Computed values

Compound, Case, Theory, Remark, Result
bare Cu(100) surface, "one impact of a neutral 25 eV Ar atom, θi = 0° from the normal, aim point 0.1 Å off the topmost Cu, impact parameter b = 0.10 Å (top Cu) and 1.69 Å (Cu, 1.8 Å deep), T_slab = 0 K, depth = 0 at the topmost host atom, positive downward", r2SCAN molecular dynamics, "one trajectory, not a mean", ΔE_pot(t = 45.6 fs) 7.52 eV; ΔE_pot(t = 63.2 fs) 9.76 eV; ΔE_pot(t = 79.6 fs) 10.50 eV; ΔE_pot(t = 95.6 fs) 11.84 eV; ΔE_pot(t = 136.8 fs) 13.07 eV; ΔE_pot(t = 513.5 fs) 5.77 eV
initially clean W(110) with 3.5 H atoms added per nm², "recoil ejection of WH from the surface, single trajectory, E_recoil = 10.88 eV, whole-group kick of WH (shared ligands counted) outward along the surface normal, 10 W-W + 2 H-W anchoring bonds, W depth 1.06 Å below the highest atom, 0.85 nm² cell at 0 K", r2SCAN molecular dynamics, -, ΔE_pot(t = 174.62 fs) 9.64 eV; ΔE_pot(t = 234.34 fs) 9.82 eV; ΔE_pot(t = 305.45 fs) 10.09 eV
structurally rearranged model of a-Si₃N₄ with F and NH species, "one impact of a neutral 25 eV Ne atom, perpendicular incidence, target point 0.1 Å from the highest Si, line 0.69 Å from F lying 0.6 Å above the top and 0.10 Å from Si lying 0.8 Å below the top, substrate at 0 K, depth zero at the host's highest atom and negative above it", r2SCAN molecular dynamics, "one trajectory, not a mean; a learned potential made the glass", ΔE_pot(t = 249.1 fs) 11.30 eV
"p(2×2)-reconstructed Si(100) (initially bare, buckled dimers) after an uptake of 10.2 Cl atoms nm⁻²", "one impact of a neutral 25 eV Xe atom, along the normal, straight-in line passing 1.55 Å from Cl (z = −0.7 Å) and 1.81 Å from Cl (z = −1.9 Å), z from the top, slab at 0 K, depth convention positive below the host's highest atom", r2SCAN molecular dynamics, "one trajectory, not a mean", ΔE_pot(t = 1.3 fs) -0.03 eV; ΔE_pot(t = 11.6 fs) 0.02 eV; ΔE_pot(t = 22.3 fs) 0.44 eV; ΔE_pot(t = 33.3 fs) 2.11 eV; ΔE_pot(t = 44.9 fs) 4.46 eV; ΔE_pot(t = 57.9 fs) 4.38 eV
"Si₀.₅Ge₀.₅(100)-(2×1) with one H on each dimer atom, then H replaced by Cl at 4.9 per nm²", "recoil ejection of GeCl from the surface, collective outward surface-normal recoil of 7.038 eV on GeCl, 2 Ge-Ge and 1 Ge-Si substrate bonds, Ge 2.06 Å below the highest atom, 1.22 nm² cell, 0 K, one trajectory", r2SCAN molecular dynamics, -, ΔE_pot(t = 16.19 fs) 0.90 eV; ΔE_pot(t = 31.59 fs) 2.37 eV; ΔE_pot(t = 51.39 fs) 3.57 eV; ΔE_pot(t = 75.59 fs) 4.17 eV; ΔE_pot(t = 101.99 fs) 4.44 eV; ΔE_pot(t = 134.99 fs) 4.99 eV
clean amorphous HfO₂ after replacing O with 2 F at 2.5 nm⁻², "recoil ejection of HfF from the surface, collective outward surface-normal recoil of 17.96 eV on HfF with its co-shared ligands, 3 Hf-O, 3 Hf-F and 1 F-Hf substrate bonds, Hf 2.83 Å below the highest atom, 1.19 nm² cell, 0 K, one trajectory", r2SCAN molecular dynamics, "may be off, as the trajectory didn't conserve energy well; a learned potential made the glass", ΔE_pot(t = 151.44 fs) 13.28 eV; ΔE_pot(t = 198.04 fs) 12.57 eV; ΔE_pot(t = 262.64 fs) 13.89 eV; ΔE_pot(t = 310.01 fs) 13.35 eV; ΔE_pot(t = 361.48 fs) 12.12 eV
"fluorinated bixbyite In2O3(111), with 3.4 bridging F per nm²", "recoil ejection of F from the surface, kick along the outward normal to the F atom, which has 2 F-In bonds to the surface and is outermost, 1.78 nm² cell at 0 K, one trajectory after a recoil of 5.29 eV", r2SCAN molecular dynamics, the fragment may still share charge with the slab where its flight was stopped, ΔE_pot(t = 7.51 fs) 0.69 eV; ΔE_pot(t = 15.91 fs) 1.89 eV; ΔE_pot(t = 24.12 fs) 2.77 eV; ΔE_pot(t = 35.95 fs) 3.50 eV; ΔE_pot(t = 50 fs) 3.84 eV; ΔE_pot(t = 63.13 fs) 3.91 eV
"O/Mo(110) (2×1), θ = 0.5 ML, threefold-hollow adsorption", "one impact of a neutral 25 eV Ar atom, impact along the surface normal, aimed at 0.1 Å from the centre of the broadest gap between the top-lying atoms, b = 1.57 Å relative to Mo 0.1 Å below the top and b = 1.60 Å relative to Mo 0.1 Å below the top, slab at 0 K, depths from the host's highest atom, sign negative above it", r2SCAN molecular dynamics, "one trajectory, not a mean", ΔE_pot(t = 1.2 fs) -0.04 eV; ΔE_pot(t = 7.1 fs) 0.00 eV; ΔE_pot(t = 13 fs) 0.40 eV; ΔE_pot(t = 19.1 fs) 1.91 eV; ΔE_pot(t = 25.4 fs) 6.58 eV; ΔE_pot(t = 31.5 fs) 14.06 eV
initially clean Al(111) with 21.8 F atoms added per nm², "recoil ejection of F from the surface, 0.83 nm² slab at 0 K, outermost F with 2 bonds to substrate Al, launched at 9.782 eV along the outward normal, single run", r2SCAN molecular dynamics, the fragment may still share charge with the slab where its flight was stopped, ΔE_pot(t = 5.53 fs) 1.30 eV; ΔE_pot(t = 11.71 fs) 3.37 eV; ΔE_pot(t = 17.67 fs) 4.76 eV; ΔE_pot(t = 26.07 fs) 5.93 eV; ΔE_pot(t = 36.06 fs) 6.63 eV; ΔE_pot(t = 45.71 fs) 6.87 eV
"amorphous Al₂O₃ with fluorine, reconstructed", "one impact of a neutral 5 eV H atom, 0° off-normal, 0 K slab, initial line of flight 1.32 Å from F (0.7 Å above z = 0) and 1.45 Å from Al (0.5 Å below), depth z positive into the slab from the outermost host atom", r2SCAN molecular dynamics, "one trajectory, not a mean; a learned potential made the glass", ΔE_pot(t = 0.3 fs) -0.02 eV; ΔE_pot(t = 2.3 fs) -0.01 eV; ΔE_pot(t = 4.4 fs) 0.10 eV; ΔE_pot(t = 6.4 fs) 0.42 eV; ΔE_pot(t = 8.6 fs) 0.79 eV; ΔE_pot(t = 10.8 fs) 1.42 eV
clean amorphous InGaZnO₄ after replacing O with 2 F at 3.4 nm⁻², "recoil ejection of ZnF from the surface, kick along the outward normal to the group ZnF as a whole with ligands that it shared with its neighbours, which has 2 Zn-O, 2 Zn-F and 1 F-Ga bonds to the surface and whose Zn lies 1.20 Å below the highest atom, 1.16 nm² cell at 0 K, one trajectory after a recoil of 7.585 eV", r2SCAN molecular dynamics, "may be off, as the trajectory didn't conserve energy well; a learned potential made the glass", ΔE_pot(t = 14.04 fs) 1.30 eV; ΔE_pot(t = 28.33 fs) 2.20 eV; ΔE_pot(t = 44.14 fs) 3.06 eV; ΔE_pot(t = 64.76 fs) 3.69 eV; ΔE_pot(t = 88.76 fs) 4.67 eV; ΔE_pot(t = 115.76 fs) 5.31 eV
amorphous SiO2 with 1.4 free OH per nm², "recoil ejection of Si(OH) from the surface, kick along the outward normal to the group Si(OH) as a whole, which has 3 Si-O bonds to the surface and whose Si lies 1.05 Å below the highest atom, 1.45 nm² cell at 0 K, one trajectory after a recoil of 20.29 eV", r2SCAN molecular dynamics, a learned potential made the glass, ΔE_pot(t = 90.88 fs) 13.44 eV; ΔE_pot(t = 126.61 fs) 14.57 eV